Simulation summary

Compound; System; Functional; Remark; Result
bare Ru(0001); "reaction [C6H5O]* + Hf(NMe2)4 → NMe2* + [C6H5O]Hf(NMe2)3* (Hf(NMe2)4 = tetrakis(dimethylamido)hafnium) at a full inhibitor layer of phenol (bound by phenol → C6H5O* + ½ H2; 2.5 per nm²), less one molecule per cell,, 1.57 nm² cell"; r²SCAN+rVV10; an unconfirmed saddle; "partial charge of the reacting Ru atom at the transition state from Bader analysis 0.02 e; partial charge of the reacting O atom at the transition state from Bader analysis -1.25 e; partial charge of the reacting Hf atom at the transition state from Bader analysis 2.44 e; partial charge of the reacting N atom at the transition state from Bader analysis -1.10 e"
model Ru native oxide: disordered RuO2 overlayer on Ru(0001), 3.8 OH per nm²; "reaction Ru(EtCp)2 → C14H17Ru* + H* (by C-H scission; Ru(EtCp)2 = bis(ethylcyclopentadienyl)ruthenium) at a full inhibitor layer of butanethiol (bound by BuSH + OH* → C4H9S* + H2O; 3.8 per nm²), less one molecule per cell,, 1.57 nm² cell"; r²SCAN+rVV10; "an unconfirmed saddle; its electronic state is in doubt; one patch of a glass that a learned potential made; the reference layer relaxed to a lower form"; "partial charge of the reacting Ru atom at the transition state from Bader analysis 1.55 e; partial charge of the reacting O atom at the transition state from Bader analysis -1.04 e; partial charge of the reacting C atom at the transition state from Bader analysis -0.36 e; partial charge of the reacting H atom at the transition state from Bader analysis 0.52 e"
amorphous WO3 with 4.1 OH per nm² (a model of tungsten's native oxide), carrying the product of O-H* + Ru(dmpd)2 → O-Ru(dmpd)* + Hdmpd; reaction Ru(dmpd)* + H2 → RuH* + Hdmpd, 1.46 nm² cell; r²SCAN+rVV10; "one patch of a glass that a learned potential made; the precursor's own reaction is doubtful"; partial charge of the reacting Ru atom at the transition state from Bader analysis 0.95 e
bare (111) face of copper; "reaction Ru(EtCp)2 → Ru(EtCp)* + EtCp* (Ru(EtCp)2 = bis(ethylcyclopentadienyl)ruthenium) at a full inhibitor layer of 1,3-diisopropylimidazol-2-ylidene (bound by IiPr → IiPr*; 1.3 per nm²), less one molecule per cell,, 1.48 nm² cell"; r²SCAN+rVV10; -; partial charge of the reacting Ru atom at the transition state from Bader analysis 0.45 e